DFT results

According to G₀W₀@r2SCAN (with r2SCAN's spin-orbit coupling added), lead monoxide (P4/nmm) has a calculated lowest direct energy gap at the G0W0 level including spin–orbit interaction of 3.20 eV and a calculated G0W0+SOC direct–fundamental gap difference of 0.89 eV.
At the r²SCAN level, Nb6AlSn (Pm-3) shows a spectral width of the hyperbolic region of 0.00 eV, a chroma of 2, a lightness L* of 80, a CIE a* of 2, a CIE b* of 1 and a lowest principal plasma energy of 3.78 eV.
At the LDA level, HfNiBe (P-6m2) shows an enthalpy of formation of -0.3 eV per atom.
At the the Bethe-Salpeter equation (on r2SCAN's bands) level, K$_{4}$H$_{3}$Cl (Pm-3m) shows a BSE binding energy of the lowest singlet exciton of 1.126 eV, an E(first bright exciton) − E(S$_{1}$) of 0.000 meV, a total oscillator strength of the lowest bright exciton of 6.95 per nm³ and a singlet–triplet exchange splitting of the lowest exciton of 494.6 meV.
At the r2SCAN+rVV10 level, ThSb (Pm-3m) shows a magnetization M of 0.3 μ_B/atom.
According to r2SCAN, for the best-conducting or the mean polarisation, PdPo (P6$_{3}$/mmc) has a lowest plasmon energy (best-conducting or mean polarization) of 10.62 eV.
According to r2SCAN+rVV10, KBaCu$_{2}$P$_{2}$ (P-3m1) has an enthalpy of formation of -0.6 eV per atom.
At the HSE06 level, ScTeCl (Cmcm) shows a calculated VBM–CBM gap of 1.0 eV.
According to HSE06, K$_{3}$NaP$_{2}$O$_{6}$F$_{2}$ (P-3m1) has a calculated minimum direct energy gap of 6.37 eV, a D$_{calc}$ of 2.59 g/cm^3 and an energy relative to the most stable decomposition products of -2 meV/atom.
According to r²SCAN, Au$_{3}$TlSi (P4/nmm) has a D$_{calc}$ of 12.71 g/cm^3, a cohesion energy of 3.45 eV per atom and a N(E$_{F}$) of 0.228 per eV per atom.
According to r2SCAN, harmonic, CaIrH3 (Pm-3m) (element: Ir) has a min. optical phonon freq. at Γ (DFT-r2SCAN, neg. if imag.) of 159 cm-1, a r2SCAN maximum zone-center phonon frequency without the nonanalytic correction of 1164 cm-1, a lowest r2SCAN phonon frequency at zone-boundary points q = G/2 (negative if imaginary) of 73 cm-1, a largest imaginary phonon frequency (r2SCAN, given as negative, 0 if none) of 0 cm-1, a phonon cutoff frequency from r2SCAN of 1464 cm-1 and a mean vibrational frequency from the r²SCAN functional of 612 cm-1.
According to r2SCAN with spin-orbit coupling, BaPdBi (P-6m2) has a mean spin-splitting energy ⟨ΔE⟩ at E$_{F}$ (r²SCAN) of 145 meV.
According to HSE06, on the structure from r2SCAN, of the electrons alone, at long wavelengths, adamite-type zinc hydroxyphosphate has a birefringence at the HSE06 level of 0.033 and a HSE06 refractive index of 1.653. Measurements on Zn2(PO4)(OH) (phase not stated) find a refractive index of 1.713 (at 589 nm, greatest principal value).
According to phonons alone in r2SCAN, at 300 K, CsCu$_{2}$S$_{2}$ (I4/mmm) has an electronic mean free path ℓ at room temperature calculated with r²SCAN of 5.1 nm.
According to r2SCAN, of the electrons alone, at long wavelengths, LiCaYN$_{2}$ (P3m1) has a birefringence Δn of 0.094 and a refractive index of 2.382.
According to HSE06, antiperovskite Mg3AsN (Pm-3m) has a calculated minimum direct energy gap of 2.31 eV and a D$_{calc}$ of 3.62 g/cm^3.
According to the learned potential PET-MAD, at its own relaxed structure and not DFT's, Pb$_{2}$AcF$_{7}$ (R3m) has a MLIP-relaxed volume of 16.34 Å^3/atom, a formation energy ΔE$_{f}$ with structures relaxed and evaluated by a machine-learned interatomic potential of -3.365 eV per atom and a MLIP energy above competing phases (MLIP-relaxed structures) of 28 meV/atom.
At the r²SCAN level, Na$_{3}$Sc$_{7}$S$_{12}$ (C2/m) shows a calculated VBM–CBM gap of 1.7 eV.
At the phonons alone in r2SCAN, at 300 K level, LaAl$_{2}$Ge$_{2}$ (P-3m1) shows an electronic mean free path ℓ at room temperature calculated with r²SCAN of 7.6 nm.
According to r2SCAN+rVV10, NaLiZn$_{2}$P$_{2}$ (Pmc2$_{1}$) has a volume of 16 Å^3/atom.
According to r2SCAN+rVV10, La$_{2}$H$_{3}$ (R-3m) has a D$_{calc}$ of 5.47 g/cm^3, a cohesion energy of 3.64 eV per atom and a N(E$_{F}$) of 0.328 per eV per atom.
According to r2SCAN, of the electrons alone, at long wavelengths, BiScO2S (P3m1) has a refractive index of 2.750 and a birefringence Δn of 0.096.
At the PBEsol+D3 level, DyBi2O4Br (P4/mmm) shows a highest AO figure of merit for longitudinal acoustic waves of 26.7 10⁻¹⁵ s³/kg.
According to r²SCAN, β-GaAlO$_{3}$ has a hole effective mass in the heaviest direction of 6.71 m_0, a vertical energy spacing from the valence band edge to the next band below of 0.68 eV, a minimum CB to CB+1 separation ΔE$_{min}$ around the CBM of 2.21 eV and a smallest separation ΔE$_{min}$ to the next band for near-edge hole states of 0.32 eV.
According to Boltzmann equation in PET-MAD, on a structure that the potential relaxed and DFT didn't, Ba4P2Te (I-42d) (temperature: 300) has a Tr(κ$_{L}$)/3 at room temperature (BTE, ML interatomic potential) of 1.10 W/m-K, a phonon thermal conductivity in the direction of highest conductivity at room temperature from Boltzmann transport calculations with an ML potential of 1.11 W/m-K, a κ$_{L}$ along the lowest-κ direction at room temperature (MLIP, BTE) of 1.10 W/m-K, a lattice thermal conductivity anisotropy ratio κ$_{max}$/κ$_{min}$ at room temperature (BTE, machine-learned potential) of 1.01, a Tr(κ$_{L}$)/3 of the isotope-pure crystal at room temperature from the phonon Boltzmann equation with an ML interatomic potential of 1.11 W/m-K and a phonon ⟨Γ/ω⟩ at room temperature (MLIP, BTE) of 2.7 %.
According to r2SCAN, for the best-conducting or the mean polarisation, Hg$_{3}$TaS$_{2}$ (R3m) (wavelength: 633, thickness: 10) has a lowest plasmon energy (best-conducting or mean polarization) of 12.70 eV.
At the r²SCAN level, Na$_{5}$H$_{5}$B$_{6}$O$_{14}$ (P-1) shows an enthalpy of formation of -2.1 eV per atom.
According to HSE06, MnFeCoSi (F-43m) has a calculated VBM–CBM gap of 0.0 eV.
At the HSE06 level, ordered SnSe$_{0.5}$S$_{0.5}$ (Pmc2$_{1}$) shows a volume of 27 Å^3/atom.
At the HSE06 level, molybdenum sulfide selenide (P-6m2) shows a calculated minimum direct energy gap of 1.08 eV.
At the r²SCAN level, Y$_{3}$Ag$_{3}$Sb$_{4}$ (I-43d) shows a magnetization M of 0.0 μ_B/atom.
At the r²SCAN level, LiZr$_{2}$S$_{4}$ (P2/m) shows a magnetization M of 0.0 μ_B/atom.